First-principles data

Formula; Space group; Theory; Remark; Result
Na3TbTm2Te6; C2/m; r2SCAN+rVV10 shifted to the HSE06 gap; 4f levels left out; "computed excess of the optical onset over the energy gap 1.14 eV; lowest photon energy with direct absorption coefficient α_dir ≥ 10 μm⁻¹ 3.03 eV; absorption coefficient at 589 nm from direct transitions 0.00 per μm; η_max of an ideal 0.5 μm thick solar cell (direct transitions only) 3.1 %"
orthorhombic Ba2MnO4; Pnma, orthorhombic; r2SCAN+U shifted to the HSE06 gap; -; "computed excess of the optical onset over the energy gap 0.04 eV; lowest photon energy with direct absorption coefficient α_dir ≥ 10 μm⁻¹ 4.08 eV; absorption coefficient at 589 nm from direct transitions 0.00 per μm; η_max of an ideal 0.5 μm thick solar cell (direct transitions only) 7.9 %"
monoclinic Rb3LiNp2Se6; C2/m, monoclinic; r2SCAN+rVV10 shifted to the HSE06 gap; -; "computed excess of the optical onset over the energy gap 0.04 eV; lowest photon energy with direct absorption coefficient α_dir ≥ 10 μm⁻¹ 2.97 eV; absorption coefficient at 589 nm from direct transitions 0.00 per μm; η_max of an ideal 0.5 μm thick solar cell (direct transitions only) 15.2 %"
monoclinic AsSeI; P2_1/c, monoclinic; r2SCAN+rVV10 shifted to the HSE06 gap; -; "computed excess of the optical onset over the energy gap 0.10 eV; lowest photon energy with direct absorption coefficient α_dir ≥ 10 μm⁻¹ 2.56 eV; absorption coefficient at 589 nm from direct transitions 0.00 per μm; η_max of an ideal 0.5 μm thick solar cell (direct transitions only) 18.4 %"
monoclinic Li2PbUSe4; P2/m, monoclinic; r2SCAN shifted to the HSE06 gap; -; "computed excess of the optical onset over the energy gap 0.23 eV; lowest photon energy with direct absorption coefficient α_dir ≥ 10 μm⁻¹ 2.48 eV; absorption coefficient at 589 nm from direct transitions 1.5 per μm; η_max of an ideal 0.5 μm thick solar cell (direct transitions only) 19.8 %"
orthorhombic Sr4NiTaO8; Cmmm, orthorhombic; r2SCAN+U shifted to the HSE06 gap; -; "computed excess of the optical onset over the energy gap 0.48 eV; lowest photon energy with direct absorption coefficient α_dir ≥ 10 μm⁻¹ 2.63 eV; absorption coefficient at 589 nm from direct transitions 0.00 per μm; η_max of an ideal 0.5 μm thick solar cell (direct transitions only) 13.3 %"
orthorhombic Ba3GaAs3; Pnma, orthorhombic; r2SCAN+rVV10 shifted to the HSE06 gap; -; "computed excess of the optical onset over the energy gap 0.13 eV; lowest photon energy with direct absorption coefficient α_dir ≥ 10 μm⁻¹ 2.00 eV; absorption coefficient at 589 nm from direct transitions 13 per μm; η_max of an ideal 0.5 μm thick solar cell (direct transitions only) 29.2 %"
rhombohedral CaAcAsTe; R3m, rhombohedral; r2SCAN+rVV10 shifted to the HSE06 gap; -; "computed excess of the optical onset over the energy gap 0.55 eV; lowest photon energy with direct absorption coefficient α_dir ≥ 10 μm⁻¹ 2.16 eV; absorption coefficient at 589 nm from direct transitions 7.2 per μm; η_max of an ideal 0.5 μm thick solar cell (direct transitions only) 14.9 %"
monoclinic AgNpBr5; C2/c, monoclinic; r2SCAN+rVV10 shifted to the HSE06 gap; -; "computed excess of the optical onset over the energy gap 0.09 eV; lowest photon energy with direct absorption coefficient α_dir ≥ 10 μm⁻¹ 2.60 eV; absorption coefficient at 589 nm from direct transitions 0.00 per μm; η_max of an ideal 0.5 μm thick solar cell (direct transitions only) 12.6 %"
monoclinic Sr2GeAsN; P2_1/m, monoclinic; r2SCAN shifted to the HSE06 gap; -; "computed excess of the optical onset over the energy gap 0.64 eV; lowest photon energy with direct absorption coefficient α_dir ≥ 10 μm⁻¹ 1.73 eV; absorption coefficient at 589 nm from direct transitions 20 per μm; η_max of an ideal 0.5 μm thick solar cell (direct transitions only) 10.8 %"
trigonal Ti3SeBr7; P3, trigonal; r2SCAN+U+rVV10 shifted to the HSE06 gap; -; "computed excess of the optical onset over the energy gap 0.10 eV; lowest photon energy with direct absorption coefficient α_dir ≥ 10 μm⁻¹ 2.52 eV; absorption coefficient at 589 nm from direct transitions 0.00 per μm; η_max of an ideal 0.5 μm thick solar cell (direct transitions only) 13.7 %"
monoclinic FrLiCdO2; C2/m, monoclinic; r2SCAN shifted to the HSE06 gap; -; "computed excess of the optical onset over the energy gap 0.12 eV; lowest photon energy with direct absorption coefficient α_dir ≥ 10 μm⁻¹ 3.81 eV; absorption coefficient at 589 nm from direct transitions 0.00 per μm; η_max of an ideal 0.5 μm thick solar cell (direct transitions only) 9.6 %"
rhombohedral ScAl2CON; R-3m, rhombohedral; r2SCAN shifted to the HSE06 gap; -; "computed excess of the optical onset over the energy gap 1.70 eV; lowest photon energy with direct absorption coefficient α_dir ≥ 10 μm⁻¹ 3.00 eV; absorption coefficient at 589 nm from direct transitions 0.012 per μm; η_max of an ideal 0.5 μm thick solar cell (direct transitions only) 2.6 %"
triclinic CsV2MoO8; P-1, triclinic; r2SCAN+U shifted to the HSE06 gap; -; "computed excess of the optical onset over the energy gap 0.09 eV; lowest photon energy with direct absorption coefficient α_dir ≥ 10 μm⁻¹ 3.04 eV; absorption coefficient at 589 nm from direct transitions 1.3 per μm; η_max of an ideal 0.5 μm thick solar cell (direct transitions only) 27.1 %"
tetradymite-type Sb2Te2Se; R-3m; r2SCAN+rVV10 shifted to the HSE06 gap; -; "computed excess of the optical onset over the energy gap 0.37 eV; lowest photon energy with direct absorption coefficient α_dir ≥ 10 μm⁻¹ 1.13 eV; absorption coefficient at 589 nm from direct transitions 77 per μm; η_max of an ideal 0.5 μm thick solar cell (direct transitions only) 6.2 %"
monoclinic Li2PbI4; C2/m, monoclinic; r2SCAN shifted to the HSE06 gap + spin-orbit coupling; -; "computed excess of the optical onset over the energy gap 0.08 eV; lowest photon energy with direct absorption coefficient α_dir ≥ 10 μm⁻¹ 2.89 eV; absorption coefficient at 589 nm from direct transitions 0.00 per μm; η_max of an ideal 0.5 μm thick solar cell (direct transitions only) 12.1 %"
orthorhombic BiGaS3; Ama2, orthorhombic; r2SCAN+rVV10 shifted to the HSE06 gap; -; "computed excess of the optical onset over the energy gap 0.30 eV; lowest photon energy with direct absorption coefficient α_dir ≥ 10 μm⁻¹ 3.19 eV; absorption coefficient at 589 nm from direct transitions 0.00 per μm; η_max of an ideal 0.5 μm thick solar cell (direct transitions only) 8.6 %"
orthorhombic CaCuScSe3; Cmcm, orthorhombic; r2SCAN shifted to the HSE06 gap; -; "computed excess of the optical onset over the energy gap 0.29 eV; lowest photon energy with direct absorption coefficient α_dir ≥ 10 μm⁻¹ 2.77 eV; absorption coefficient at 589 nm from direct transitions 1.6 per μm; η_max of an ideal 0.5 μm thick solar cell (direct transitions only) 19.5 %"
CsTlNiBr6; P312; r2SCAN+U+rVV10 shifted to the HSE06 gap; -; "computed excess of the optical onset over the energy gap 0.19 eV; lowest photon energy with direct absorption coefficient α_dir ≥ 10 μm⁻¹ 3.07 eV; absorption coefficient at 589 nm from direct transitions 0.00 per μm; η_max of an ideal 0.5 μm thick solar cell (direct transitions only) 6.6 %"
triclinic Li5Ni3Ti2O10; P-1, triclinic; r2SCAN+U shifted to the HSE06 gap; -; "computed excess of the optical onset over the energy gap 0.12 eV; lowest photon energy with direct absorption coefficient α_dir ≥ 10 μm⁻¹ 2.24 eV; η_max of an ideal 0.5 μm thick solar cell (direct transitions only) 20.6 %"
tetragonal VN (vanadium nitride); I4_1md, tetragonal; r2SCAN shifted to the HSE06 gap; -; "computed excess of the optical onset over the energy gap 0.22 eV; lowest photon energy with direct absorption coefficient α_dir ≥ 10 μm⁻¹ 1.20 eV; absorption coefficient at 589 nm from direct transitions 66 per μm; η_max of an ideal 0.5 μm thick solar cell (direct transitions only) 8.4 %"
Na2NiRh2Se6; C2/m; r2SCAN shifted to the HSE06 gap; -; "computed excess of the optical onset over the energy gap 0.29 eV; lowest photon energy with direct absorption coefficient α_dir ≥ 10 μm⁻¹ 1.25 eV; absorption coefficient at 589 nm from direct transitions 23 per μm; η_max of an ideal 0.5 μm thick solar cell (direct transitions only) 21.6 %"
LiPuSe2; R-3m; r2SCAN shifted to the HSE06 gap; -; "computed excess of the optical onset over the energy gap 0.97 eV; lowest photon energy with direct absorption coefficient α_dir ≥ 10 μm⁻¹ 2.47 eV; absorption coefficient at 589 nm from direct transitions 0.00 per μm; η_max of an ideal 0.5 μm thick solar cell (direct transitions only) 8.6 %"
C8H5NiS3Se2; P21; r2SCAN+rVV10 shifted to the HSE06 gap; -; "computed excess of the optical onset over the energy gap 0.03 eV; lowest photon energy with direct absorption coefficient α_dir ≥ 10 μm⁻¹ 1.50 eV; η_max of an ideal 0.5 μm thick solar cell (direct transitions only) 27.2 %"
monoclinic KNaPaTe3; P2_1/m, monoclinic; r2SCAN+rVV10 shifted to the HSE06 gap; -; "computed excess of the optical onset over the energy gap 0.19 eV; lowest photon energy with direct absorption coefficient α_dir ≥ 10 μm⁻¹ 3.31 eV; absorption coefficient at 589 nm from direct transitions 0.74 per μm; η_max of an ideal 0.5 μm thick solar cell (direct transitions only) 14.6 %"
trigonal RaBi2O6; P-31m, trigonal; r2SCAN shifted to the HSE06 gap; -; "computed excess of the optical onset over the energy gap 0.55 eV; lowest photon energy with direct absorption coefficient α_dir ≥ 10 μm⁻¹ 3.48 eV; absorption coefficient at 589 nm from direct transitions 0.00 per μm; η_max of an ideal 0.5 μm thick solar cell (direct transitions only) 3.4 %"
monoclinic CaLaCoFeO6; Pc, monoclinic; r2SCAN+U shifted to the HSE06 gap; -; "computed excess of the optical onset over the energy gap 0.61 eV; lowest photon energy with direct absorption coefficient α_dir ≥ 10 μm⁻¹ 1.88 eV; absorption coefficient at 589 nm from direct transitions 56 per μm; η_max of an ideal 0.5 μm thick solar cell (direct transitions only) 15.7 %"
trigonal Pr2SnI2; P-3m1, trigonal; r2SCAN+rVV10 shifted to the HSE06 gap; 4f levels left out; "computed excess of the optical onset over the energy gap 0.39 eV; lowest photon energy with direct absorption coefficient α_dir ≥ 10 μm⁻¹ 0.65 eV; absorption coefficient at 589 nm from direct transitions 17 per μm; η_max of an ideal 0.5 μm thick solar cell (direct transitions only) 1.0 %"
orthorhombic Ba2CeCdS5; Cmc2_1, orthorhombic; r2SCAN+rVV10 shifted to the HSE06 gap; -; "computed excess of the optical onset over the energy gap 0.44 eV; lowest photon energy with direct absorption coefficient α_dir ≥ 10 μm⁻¹ 2.77 eV; absorption coefficient at 589 nm from direct transitions 0.00 per μm; η_max of an ideal 0.5 μm thick solar cell (direct transitions only) 12.7 %"
tetragonal Ag2InGaS4; I-4, tetragonal; r2SCAN shifted to the HSE06 gap; -; "computed excess of the optical onset over the energy gap 0.11 eV; lowest photon energy with direct absorption coefficient α_dir ≥ 10 μm⁻¹ 3.14 eV; absorption coefficient at 589 nm from direct transitions 2.8 per μm; η_max of an ideal 0.5 μm thick solar cell (direct transitions only) 22.9 %"
triclinic Y14Ge4O29F5; P1, triclinic; r2SCAN shifted to the HSE06 gap; -; "computed excess of the optical onset over the energy gap 0.14 eV; lowest photon energy with direct absorption coefficient α_dir ≥ 10 μm⁻¹ 2.72 eV; absorption coefficient at 589 nm from direct transitions 0.00 per μm; η_max of an ideal 0.5 μm thick solar cell (direct transitions only) 16.2 %"
monoclinic InSbSe; Cm, monoclinic; r2SCAN+rVV10 shifted to the HSE06 gap; -; "computed excess of the optical onset over the energy gap 0.30 eV; lowest photon energy with direct absorption coefficient α_dir ≥ 10 μm⁻¹ 1.90 eV; absorption coefficient at 589 nm from direct transitions 14 per μm; η_max of an ideal 0.5 μm thick solar cell (direct transitions only) 24.4 %"